| Compound | Symmetry | Functional | Remark | Result |
|---|---|---|---|---|
| C$_5$H$_5$I$_3$GaN | P2$_1$/c | PET-MAD-S 1.6+D3(BJ) (machine-learned potential) | without LO-TO splitting | ω$_{max}$(Γ) 3186 cm-1 |
| Ag$_2$AuSbTe$_4$ | I-42m | HSE03 | - | calculated bandgap energy 0.00 eV |
| Mg$_3$MnN$_2$O | P4/mmm | PBEsol | without LO-TO splitting | ω$_{max}$(Γ) 746 cm-1 |
| Co$_3$Ge | Fm-3m | r2SCAN+rVV10 | doubtful: it includes the strain energy of another functional's geometry | formation enthalpy -0.08 eV per atom |